Simulation summary

At the r²SCAN+rVV10 level, rhombohedral CuSc₃O (R3̄c) shows an asymmetry η of the gradient at Sc of 0.53 and a quadrupole coupling of ⁴⁵Sc of 3.05 MHz.